Calculated properties

tetragonal Sc5NiAl4 (space group P4/mmm) by r2SCAN -> average Bader volume of Sc 12.2 Å³, average Bader volume of Ni 22.2 Å³, average Bader volume of Al 25.3 Å³
triclinic CdC2O4·3H2O (space group P-1) by r2SCAN+rVV10 -> pressure derivative of the band gap -36.2 meV/GPa, computed V(dE_g/dV) 1.05 eV, bulk modulus under hydrostatic loading 28.9 GPa
tetragonal GaZrTe (space group P4/nmm) by HSE06 -> computed energy gap 0.00 eV
monoclinic Cs3K3CoF8 (space group C2/m) by r2SCAN+U -> saturation magnetization 0.10 T
monoclinic Rh3SnTe5 (space group P2/m) by HSE06 -> computed energy gap 0.00 eV
antiperovskite Ba3SnO (space group Pm-3m) by r2SCAN+rVV10 -> bulk elastic modulus 43 GPa
orthorhombic FeRh2 (space group Cmmm) by r2SCAN -> plasma energy ħω_p 4.25 eV, root-mean-square Fermi velocity 3.19 ×10⁵ m/s, resistivity–mean free path product (ρλ) 9.49 ×10⁻¹⁶ Ω m², minimum plasma energy ħω_p 2.91 eV, maximum Drude plasma frequency 5.09 eV, ρ × λ (best axis) 6.75 ×10⁻¹⁶ Ω m²
cubic Bi12GeO20 (space group I23) by r2SCAN -> average electron effective mass 0.80 m0
monoclinic KAcSiS4 (space group P21/m) by r2SCAN+rVV10 -> average electron effective mass 1.20 m0
orthorhombic LaYGa3 (space group Cmcm) by r2SCAN -> C11 119 GPa, C12 37.4 GPa, C13 39.1 GPa, C22 161 GPa, C23 34.0 GPa, C33 157 GPa
Ti2Mn2Fe2GaAl (space group P-4m2) by r2SCAN -> E_form -0.29 eV atom⁻¹
tetragonal ordered CaAg2Ga1.5Al0.5 (space group P-4m2) by r2SCAN -> electric field gradient Vzz at Ca 1.01 ×10²¹ V/m², asymmetry parameter of the electric field gradient at Ca 0.30, magnitude of the Ca quadrupole coupling constant 1.00 MHz, highest zero-field quadrupole resonance frequency of the Ca nuclei 0.212 MHz, electric field gradient Vzz at Al -1.21 ×10²¹ V/m², asymmetry parameter of the electric field gradient at Al 0.00
orthorhombic ordered ZnSn0.5Si0.5N2 (space group Pmn21) by r2SCAN + spin-orbit coupling -> r2SCAN+SOC band gap 1.60 eV
orthorhombic Sc5Ta (space group Amm2) by r2SCAN -> average Bader volume of Sc 18.1 Å³, average Bader volume of Ta 41.7 Å³
trigonal ordered Ba0.5Sr0.5V2N4 (space group P-31m) by r2SCAN -> modulus of elasticity in shear 47.2 GPa, E 122 GPa, Poisson coefficient 0.29, mass per unit volume 4.35 g/cm3, bulk modulus under hydrostatic loading 92.3 GPa, universal anisotropy factor AU 0.31
tetragonal Ti3Mn2In (space group P4/mmm) by r2SCAN -> modulus of elasticity in shear 74.0 GPa, E 191 GPa, Poisson coefficient 0.29, mass per unit volume 6.79 g/cm3, bulk modulus under hydrostatic loading 151 GPa, universal anisotropy factor AU 0.36